Compound; Symmetry; Case; Theory; Remark; Result
elementary step SiH2I2* → SiH2I* + I* on NiSi(111) (Ni/Si termination) precovered with 1.9 ethylcyclopentadienyl (EtCp) per nm²; -; A = 1.54 nm²; harmonic transition-state theory on r2SCAN+rVV10//rev-vdW-DF2; the same calculation in rev-vdW-DF2 missed its lab check on clean surfaces' barriers; "log10 k_fwd (s⁻¹) at 200 °C 11.5; log10 k_fwd (s⁻¹) at 300 °C 11.6; log10 k_fwd (s⁻¹) at 400 °C 11.7; lg(k_rev/s⁻¹) at 300 °C, site-normalised, unit coverages 0.2; log10 of the reactive sticking probability at 300 °C, assuming no blocking by the layer 0.0"
diamond (carbon); -; N_i, net spin moment: 1 μB for charge 0, 0 μB for charge -1; HISS; such values missed their lab check; "emission linewidth at 0 K for electron capture by the 0 charge state 0.18 eV; luminescence band width at 0 K for capture of a hole by the defect with charge -1 0.18 eV"
SiO2 on Si0.5Ge0.5(001) strained to Si; -; Si dangling bond (backed by two Si and one Ge, a centre of the Pb family) near the interface, 0.9 Å into the Si0.5Ge0.5 from interface 1, total charge 0, reaction: Si-F + H2O → Si-OH + HF; HISS; "one path at one site in one model; the reactants have a lower arrangement; not checked against measurements"; "Ea,fwd 0.95 eV; reaction energy -0.11 eV"
4H-silicon carbide; P6_3mc; pair made of C-site P and Si-site vanadium, 4H polytype, charge +1, spin 1/2, on the quasi-cubic site of C and the quasi-cubic site of Si, about Cs symmetry, nucleus: C with 3 Si at 1.86 Å and 1 V at 1.96 Å, 1.96 Å from the atom with the most spin, mean of 2 alike; r2SCAN on HSE06 geometries; in a test radical the isotropic part was over 25% off the all-electron value; "carbon-13 contact hyperfine coupling -9.41 MHz; dipolar ¹³C hyperfine coupling constant T (A∥ = a_iso + 2T) 2.90 MHz"
zinc-blende CdTe; F-43m; Tc on Cd's site, net spin 4 μB at charge +1 and 5 μB at charge 0; HISS; the spin is unsure; "generalised configuration coordinate offset ΔQ between the +1 and 0 charge states 5.65 amu^½ Å; ΔR_max between charge states +1 and 0 0.17 Å"
α-cristobalite SiO2(101) with 2.4 OSiMe3 and 2.4 OH per nm²; -; reaction O-H* + AlMe3 → O-AlMe2* + CH4 (first ligand exchange), 1.63 nm² cell; rev-vdW-DF2//r2SCAN+rVV10; not checked against measurements; "reactant adsorption energy (negative if bound) -0.82 eV; ΔE_rxn (separated reactants → separated products) -2.07 eV; ΔE_rxn from separated reactants to products still adsorbed on the surface -1.86 eV"
GaAlAs2 (space group P-4m2) in which Cd replaces 3.12% of the Al atoms (3.4×10²⁰ cm⁻³); -; chemically ordered alloy, periodic neutral impurities, r2SCAN lattice of the undoped host, spin-orbit coupling neglected; TASK on r2SCAN geometries; the same calculation in HSE06 missed its lab check; "hole optical effective mass along c from the rigid bands of the pristine host at equal carrier density 0.460 m_e; optical effective mass perpendicular to the c axis of the undoped host in the rigid-band approximation at the same hole concentration 0.466 m_e"
uncovered (0001) face of cobalt; -; Mo atom (bonded to O and 4 Cl, and to 2 Co of the surface) of intact adsorbed MoOCl4, adsorbate coverage of 1.19 per nm²; RPBE ΔSCF on r2SCAN+rVV10 geometries; "its lab check passed, but had no case like this; its calibration, in a metal, may not carry over; at best metastable, as a reacted form is lower; about the mean of a spin-split line; less sure for a transition metal in a compound"; Mo 3d5/2 core-level binding energy relative to EF (calibrated against one experimental peak) 228.62 eV
Hf_Mo substitutional defect near the interface of amorphous HfO2 on 1L MoS2; -; depth 3.0 Å in the MoS2 monolayer from interface 2, 6 S neighbours; HSE06+D3(BJ); "one site in one model; a broken-symmetry spin state"; "effective correlation energy U for defect charge q = 0 0.53 eV; effective correlation energy U for defect charge q = -1 0.49 eV"
amorphous InZnO_x (In/Zn = 2/1); -; O atom (bonded to 2 In and 2 Zn at 1.99 to 2.25 Å), sample 8, generated by quenching, no defect introduced; r2SCAN; "such values missed their lab check; a learned potential made the glass"; "electric quadrupole coupling constant C_Q of the O-17 nucleus 4.54 MHz; asymmetry parameter η of the electric field gradient tensor 0.34"
hydroxylated anatase TiO2(001), with 4.7 terminal OH per nm²; -; "C atom (in C4H8O; bonded to 3 H and C) of reacted butanal (turned into C4H9O2 (with OH from the slab, on Ti)), coverage 0.78 per nm²"; r2SCAN ΔSCF on r2SCAN+rVV10 geometries; "the real surface's full reconstruction is left out; other products may be lower"; C 1s binding energy (referenced to the vacuum level of the adsorbate-free surface, calibrated to one measured line) 289.98 eV
h-boron nitride; -; B_N, at the measured lattice, charge -1, spin 1/2, about C3v symmetry, nucleus: B with 2 N at 1.46 Å and 1 B at 1.57 Å, 1.57 Å from the atom with the most spin, mean of 3 alike; r2SCAN on HSE06 geometries; -; "¹¹B nuclear quadrupole coupling eQV_zz/h 4.44 MHz; Voronoi spin population of the atom 0.091 electrons"